Simulation summary

According to r²SCAN ΔSCF on r²SCAN+rVV10 geometries, a Si atom (in SiH; bonded to H, and to 3 Ru of the surface) of reacted SiH4 (split into SiH (on Ru) and 3 × H (on Ru)) on bare (0001)-oriented ruthenium surface (adsorbate coverage of 0.99 per nm²) (remark: not checked against measurements; other products may be lower) has a core-level Si 2p3/2 binding-energy shift (relative to Si bonded to 4 H in gaseous SiH4, after adding the adsorbate-free surface's work function) of -2.88 eV, an initial-state part of the Si 2p3/2 shift (relative to Si bonded to 4 H in gaseous SiH4, after adding the adsorbate-free surface's work function) of 1.08 eV and a final-state (screening) part of the Si 2p3/2 shift (relative to Si bonded to 4 H in gaseous SiH4, after adding the adsorbate-free surface's work function) of -3.96 eV.
At the r²SCAN+rVV10 level, one Ne atom in amorphous Si-O-C network in which 9% of the atoms are C and none are H (model stoichiometry Si₄₂C₁₀O₆₄) (static, min.-energy site, 1 cell, d(center–nearest atom) = 3.03 Å in pristine glass, min. contact d(Ne···O) = 3.04 Å) (remark: the glass is a bond-switching model) shows a harmonic wavenumber of the guest with the glass held still (highest mode) of 70 cm-1, a harmonic wavenumber of the guest with the glass held still (2nd highest mode) of 50 cm-1 and a harmonic wavenumber of the guest with the glass held still (3rd highest mode) of 40 cm-1.